Simulation summary

VNiO4 [Imma], +1.2% biaxial strain in the (001) plane | GAM | net spin moment 0.23 Bohr magnetons per atom
NiBa3O4 [R-3c], +0.5% biaxial strain in the (0001) plane | HLE16 | net spin moment 0.25 Bohr magnetons per atom
AgNiRhCo [Cmm2], on the lattice of RuRhNiAg | HSE12s | net spin moment 1.07 Bohr magnetons per atom
C12H10CuN12 [P-1], +0.75% biaxial strain in the (001) plane | PBE0-1/3 | net spin moment 0.03 Bohr magnetons per atom
NiOF3 [C2/m] | HSE06 (remark: doubtful: the run may have ended in a false, metastable or unconverged electronic or spin state) | net spin moment 0.40 Bohr magnetons per atom
VLaO3 [C2/m] | GGA-PBEsol (remark: doubtful: it relaxed to a cell whose proportions differ from the given one's by over 8%) | net spin moment 0.00 Bohr magnetons per atom
VNi2PO7 [Cm], spins parallel | GGA-PBEsol | net spin moment 0.36 Bohr magnetons per atom
VSe [P63/mmc], +2% biaxial strain in the (0001) plane | GGA-PBEsol (remark: not the ground state) | net spin moment 1.04 Bohr magnetons per atom
VHf3S4Te4 [P3m1], +3.6% shear strain between [11-20] and [0001] | rVV10 | net spin moment 0.10 Bohr magnetons per atom
orthorhombic FeBiO3 | mBEEF (remark: not the ground state) | net spin moment 1.00 Bohr magnetons per atom; vs lab value: FeBiO3 (perovskite): saturation moment per atom = 0.01 μB (in a saturating field, 5 K, weak ferromagnetism of canted antiferromagnet, epitaxial film, SQUID magnetometry)
Ba2DyBiO6 [Fm-3m], at 4 GPa | PBEsol+SOC | net spin moment 0.49 Bohr magnetons per atom
FeSr2AsO6 [I4/m], spins ferromagnetic | r²SCAN | net spin moment 0.50 Bohr magnetons per atom
CoCr3 [Pm-3n] | rSCAN | net spin moment 0.65 Bohr magnetons per atom
Rh8Fe2ZrHfMg4 [I4/mmm] | GGA-PBEsol | net spin moment 0.53 Bohr magnetons per atom
VFeCoAg [Pmmm] | PBEsol+SOC (remark: doubtful) | net spin moment 0.23 Bohr magnetons per atom
Al5IrFe4 [P4/mmm], -0.8% biaxial strain in the (001) plane | GGA-PBEsol | net spin moment 0.25 Bohr magnetons per atom